Compound & Symmetry & Method & Electronic DOS at the Fermi energy [per eV per atom] \\
\hline
niobium chromium aluminum carbide (Nb$_{4}$Cr$_{2}$Al$_{3}$C$_{3}$) & C2/c, no. 15 & DFT-r2SCAN & 0.34 \\